Computed values

[LAK on r2SCAN geometries] amorphous form of InGaZnO4, In atom (bonded to 7 O; 3.76 Å from the defect) at an O vacancy (charge 0; the missing O was bonded to 1 In, 1 Ga and 2 Zn; nearest metals Ga at 1.5 Å, Zn at 1.7 Å, In at 2.3 Å, Zn at 2.6 Å and Zn at 3.3 Å) (remark: such values missed their lab check, which had only other elements; a learned potential made the glass): C_Q (e²qQ/h) of ¹¹⁵In = 262 MHz
[HSE06 on r2SCAN geometries] amorphous 2:1:1 indium-gallium-zinc oxide, In atom (bonded to 5 O and 1 H; to 6 O without the defect; 2.12 Å from the defect) at an O vacancy holding one H (charge +1; as H on metal; the missing O was bonded to 2 In and 2 Zn; nearest metals Zn at 2.0 Å, In at 2.2 Å, In at 2.2 Å, Zn at 2.5 Å and Zn at 3.5 Å) (remark: such values missed their lab check, which had only other elements; a learned potential made the glass): C_Q (e²qQ/h) of ¹¹⁵In = -111 MHz
[LAK on r2SCAN geometries] amorphous indium-zinc oxide (2:1 In:Zn), In atom (bonded to 6 O; 3.87 Å from the defect) at an O vacancy holding one H (charge -1; as H on metal; the missing O was bonded to 3 In and 1 Zn; nearest metals Zn at 1.8 Å, In at 1.8 Å, In at 2.2 Å, Zn at 2.9 Å and In at 3.2 Å) (remark: such values missed their lab check, which had only other elements; a learned potential made the glass; it may ionize in a larger cell; metals trap two of the electrons, and in HSE06 such forms are almost never as stable as charge +1): C_Q (e²qQ/h) of ¹¹⁵In = 228 MHz
[LAK on r2SCAN geometries] amorphous 5:1:3 indium-gallium-zinc oxide, In atom (bonded to 6 O; 3.02 Å from the defect) at interstitial H (charge +1; as a hydroxyl; nearest metals In at 2.5 Å, In at 2.5 Å, In at 3.0 Å, In at 3.0 Å and In at 3.0 Å) (remark: such values missed their lab check, which had only other elements; a learned potential made the glass): C_Q (e²qQ/h) of ¹¹⁵In = -135 MHz